{"compound": "Ca4N2S", "space_group": "Cmcm", "method": "HSE06 with spin-orbit coupling where it matters, averaged at 300 K, over all directions", "avg. mh* at the HSE06 level [m_e]": 1.33}